Simulation summary

An O atom (bonded to 2 Ga and 2 Zn at 1.85 to 2.13 Å) in low-density amorphous InGaZnO<sub>4</sub> (5.24 g/cm³) (defect-free quenched configuration #4) was studied in HSE06 on r2SCAN geometries (remark: such values missed their lab check; a learned potential made the glass), where its quadrupole coupling C_Q of ¹⁷O equals 3.33 MHz. Within DD-PBE0 on HSE06 geometries, P<sub>Si</sub> in α-quartz SiO<sub>2</sub> (charge 0, spin 1/2, about C2 symmetry, nucleus: Si with 4 O at 1.61 to 1.62 Å, 3.02 Å from the atom with the most spin, mean of 2 alike) (remark: this charge is never the stable one) is found to have a net spin on the atom (in its Voronoi cell) of 0.003 electrons.